Within r2SCAN+rVV10//rev-vdW-DF2, the loss of one Br atom from adsorbed MoBr₄ to the Mo(110) surface, leaving MoBr₃* and Br*, at a nitrogen precoverage of 8.0 atoms per nm² (A = 1.12 nm²) (remark: the same calculation in rev-vdW-DF2 missed its lab check on clean surfaces' barriers; an adsorbed state may be short-lived; the saddle has no imaginary mode on a rigid slab; the layer rearranges into a higher form than its reference, and a lower one may exist) is found to have a reverse activation energy relative to the separately adsorbed products of 0.78 eV.

Within RPBE//rev-vdW-DF2, the surface reaction HCOOH(ads) → HCOO(ads) + H(ads) on Cp-covered Rh(111) (1.9 Cp nm⁻²) (A = 1.57 nm²) is found to have a reverse activation energy relative to the separately adsorbed products of 0.85 eV.

the reaction HCOOH* → HCO* + OH* on Ru(0001) precovered with 1.3 PhEt per nm² (1.59 nm² cell, PhEt: ethylbenzene) was studied in RPBE//rev-vdW-DF2 (remark: an adsorbed state may be short-lived), where its reverse activation energy relative to the separately adsorbed products equals 0.76 eV.